First-principles data

| crystal | space group | system | observed | functional | remark | result |
|---|---|---|---|---|---|---|
| Ti-Cu-Al compound TiCuAl6 | Fm-3m | - | - | HSE03 | - | electronic DOS in a window of about ±0.2 eV centered on the Fermi energy 0.266 states/eV per atom; Voigt–Reuss–Hill shear modulus 61.50 GPa; modulus of elasticity (Hill average) 154.5 GPa; second-order elastic constant C11 168.2 GPa; second-order elastic constant C12 74.15 GPa; second-order elastic constant C44 73.60 GPa |
| La-Ni-Al compound LaNi4Al | Cmmm | - | - | DFT-HSE06 | - | electronic DOS in a window of about ±0.2 eV centered on the Fermi energy 0.261 states/eV per atom |
| Zn4CaSe4Te | Imm2 | - | - | DFT-PBEsol | - | E_form -0.78 eV per atom |
| NaBiTi2O6 (BNT) | Imm2 | - | - | MACE-MPA-0 (machine-learned potential) | without LO-TO splitting | ω_max(Γ) 790 cm^-1 |
| La2Zn2AsSbO2 | P4mm | +2.4% biaxial strain in the (001) plane | - | DFT-HSE06 | - | theoretical E_g (direct) 0.731 eV; strain-induced change in total energy 10.77 meV atom⁻¹; mean in-plane normal stress in the tension-positive convention 3.405 GPa |
| Sr-Ni-Cu compound SrNiCu2 | R-3m | - | - | DFT-PBEsol | - | E_form -0.03 eV per atom |
| Ca3Fe2PbO9 (calcium iron lead oxide) | P-3m1 | - | - | DFT-PBEsol | without LO-TO splitting | ω_max(Γ) 705 cm^-1 |
| Ti5SiMo2Ru4 | I4/mmm | - | - | DFT-r2SCAN | - | theoretical bandgap 0.00 eV |
| La-Rh compound La2Rh | R-3m | -0.8% biaxial strain in the (0001) plane | - | DFT-HSE06 | - | min. optical phonon freq. at Γ (imag. as negative) 68.05 cm^-1 |
| CdZn3S4 (cadmium zinc sulfide) | R3m | at 3 GPa | - | Stillinger-Weber (force field) | - | volume per atom 20.2 Å³ per atom |
| Sc-Pd compound ScPd2 | Fddd | - | - | WC | - | electronic DOS in a window of about ±0.2 eV centered on the Fermi energy 0.484 states/eV per atom |
| BaPbCl4 (barium lead chloride) | P4/mmm | - | - | DFT-r2SCAN | - | volume per atom 30.7 Å³ per atom |
| GaAs (gallium monoarsenide) | - | +3% uniaxial strain along [001] | unstrained GaAs (sphalerite, F-43m): band gap = 1.42 eV (298 K) | DFT-HSE06 | - | theoretical bandgap 1.19 eV |
| PbMg2Se2S | C2/m | - | - | DFT (LDA) | - | theoretical bandgap 0.83 eV |
| Sc-Sn compound Sc3Sn | P63/mmc | - | - | DFT-r2SCAN | - | crystal density 4.618 g/cm^3; mean distance to the closest neighbouring atom 3.140 Å; cell parameter a 6.421 Å; lattice parameter c 5.107 Å; mean bond length between the Sc site and its 12 nearest neighbours 3.186 Å |
| La-Lu-Y-Bi compound La2LuY3Bi6 | C2/m | - | - | MACE-MPA-0 (machine-learned potential) | - | volume per atom 33.3 Å³ per atom |